Simulation summary

1. Br₃F [Cmc2₁], P = 6 GPa: HSE06+D3 longest distance from Br to its first shell of neighbours 2.621 Å, change in volume -30.01 %